{"compound": "orthorhombic CuO2Sr", "space_group": "Cmcm, No. 63", "method": "r2SCAN meta-GGA", "main component Vzz of the EFG tensor at Sr [×10²¹ V/m²]": 2.58, "asymmetry parameter η of the Sr EFG tensor": 0.06, "Sr NQCC (absolute value) [MHz]": 19.0, "Sr NQR frequency ν_NQR (highest line) [MHz]": 3.17, "main component Vzz of the EFG tensor at Cu [×10²¹ V/m²]": 2.36, "asymmetry parameter η of the Cu EFG tensor": 0.76}
{"compound": "orthorhombic B6Ta3Ti2", "space_group": "Cmmm, No. 65", "method": "r2SCAN meta-GGA", "main component Vzz of the EFG tensor at Ti [×10²¹ V/m²]": -1.15, "asymmetry parameter η of the Ti EFG tensor": 0.67, "Ti NQCC (absolute value) [MHz]": 6.87, "Ti NQR frequency ν_NQR (highest line) [MHz]": 1.40}
{"compound": "monoclinic silver nitrite (AgNO2)", "space_group": "C2, No. 5", "method": "r²SCAN+rVV10", "main component Vzz of the EFG tensor at O [×10²¹ V/m²]": -17.9, "asymmetry parameter η of the O EFG tensor": 0.72, "O NQCC (absolute value) [MHz]": 11.1, "O NQR frequency ν_NQR (highest line) [MHz]": 3.08}
{"compound": "hexagonal AuBi2Ca3Sn3", "space_group": "P-62m, No. 189", "method": "r²SCAN+rVV10", "main component Vzz of the EFG tensor at Bi [×10²¹ V/m²]": -65.0, "asymmetry parameter η of the Bi EFG tensor": 0.00, "Bi NQCC (absolute value) [MHz]": 663, "Bi NQR frequency ν_NQR (highest line) [MHz]": 111}